DFT results

r2SCAN+rVV10 run on Sb₂Te(0001) on YGe(001) finished: W_sep = 0.977 J/m2, minimum interfacial distance = 2.62 Å, ΔΦ (film relative to the substrate) = 0.905 eV
r2SCAN+rVV10 run on BeO(10-10) on RbF(100) finished: W_sep = 0.553 J/m2, minimum interfacial distance = 1.57 Å, interface dipole = 2.38 eV